DFT results

When the (001) surface of Ca5Sb2Te2 (Cmce) is calculated with r²SCAN+rVV10, the specific surface energy is 0.73 J/m2.